First-principles data

Hg2Zn3Se4Te [R3m], (010) surface, 6.3 Å film by r2SCAN+D4 => IP 5.66 eV
monoclinic InGa3Al2N6 [#5], (100) face, 4.8-Å-thick slab by HSE06 hybrid DFT => IP 6.23 eV
KCuCl2, (11-20)-oriented slab, about 10 Å thick, orientation given in the ordered crystal's axes, with rubidium in place of the outermost potassium by r2SCAN meta-GGA => IP 5.18 eV
tetragonal ordered Si0.5Ge0.5 [#91], (001) face, 9.7-Å-thick slab passivated with hydrogen by DFT (PBEsol) => IP 4.87 eV
monoclinic Cs2NaVO4 [#11], (010) face, 15.3-Å-thick slab by r2SCAN+D3(BJ) => IP 5.36 eV
monoclinic Tl2ZrBr6 [#12], (001) face, 12.2-Å-thick slab by HSE12 => IP 7.51 eV
monoclinic La2NiRuO6 [#14], (010) face, 5.6-Å-thick slab by r2SCAN meta-GGA => IP 4.49 eV
orthorhombic Ba5P4 [#64], (001) face, 16.7-Å-thick slab by r2SCAN meta-GGA => IP 2.09 eV
orthorhombic BaSbO2Cl [#63], (100) face, 11.6-Å-thick slab by DFT-LDA => IP 5.29 eV
monoclinic ZrICl [#12], ultrathin sheet, 2 monolayers by mBEEF => IP 4.49 eV
cubic PbS2 [#205], (001) face, 10.3-Å-thick slab by DFT (PBEsol) => IP 4.18 eV
trigonal CsPbTlBr6 [#149], (11-20) face, 15.1-Å-thick slab by DFT (PBEsol) => IP 6.58 eV
monoclinic ScNbO4 [#12], (100) face, 12.3-Å-thick slab by HSE12s => IP 8.85 eV
orthorhombic LaO2 [#71], (010) face, 13.2-Å-thick slab by r2SCAN meta-GGA => IP 4.97 eV
SnZnSSe, In_Zn in a sheet, on 1 of 9 sublattice sites by HSE12s (remark: doubtful: the k-mesh, or the interpolation on it, may be too coarse) => IP 4.21 eV
trigonal Rb2YScS4 [#164], (11-20) face, 9.8-Å-thick slab by BEEF-vdW => IP 4.39 eV
monoclinic K2BeO2 [#14], (010) face, 5.7-Å-thick slab by HSEsol => IP 3.48 eV
rhombohedral ordered Mg0.4Cd0.6S0.8Te0.2 [#160], (11-20) face, 6.3-Å-thick slab by DFT (PBEsol) => IP 5.74 eV
trigonal Mg2SeI2 [#164], ultrathin sheet, 3 monolayers by optB86b-vdW => IP 6.23 eV
orthorhombic K3F2Br [#71], (100) face, 8.5-Å-thick slab by r2SCAN+SOC => IP 5.27 eV
ZrS2, ultrathin sheet by vdW-DF3-opt2 => IP 6.59 eV
rhombohedral AcOH [#166], (10-10) face, 7.2-Å-thick slab by HISS => IP 5.37 eV
MgPSe3, Bi_Se in a sheet, on 1 of 24 sublattice sites by SCAN+rVV10 => IP 5.67 eV
AgZn2GaS4 [I-42m], (100) surface, 11.0 Å film by DFT (PBEsol) => IP 6.14 eV
ZnBi2F12, O_F (site 2 of 6) in a sheet, O doping level: 8.33% by r2SCAN meta-GGA => IP 10.22 eV
orthorhombic K2TlBr3 [#71], (100) face, 9.3-Å-thick slab by HSE06 hybrid DFT => IP 5.71 eV
monoclinic GaAl2AsSb2 [#8], (010) face, 8.5-Å-thick slab by r2SCAN meta-GGA => IP 5.13 eV
orthorhombic YSO [#64], (110) face, 5.1-Å-thick slab by DFT-LDA => IP 4.83 eV
Hf2SSe3 [Pmn21], sheet, 2 layers by HSE06+D3 (remark: doubtful) => IP 6.14 eV
monoclinic MgMnBi2S4Cl2 [#12], (010) face, 3.8-Å-thick slab by r2SCAN+rVV10 (remark: not the ground state) => IP 5.88 eV
rhombohedral SrI2 [#166], ultrathin sheet, 2 monolayers by r2SCAN+D4 => IP 7.07 eV
InSbS [C2/m], sheet, 1 layer by DFT-LDA => IP 5.42 eV